First-principles data

Task: estimate the AM05 result for Ti2Rh (space group I4/mmm) (-3.6% biaxial strain in the (001) plane) (remark: without LO-TO splitting).
Answer: highest Γ-point phonon frequency 352 1/cm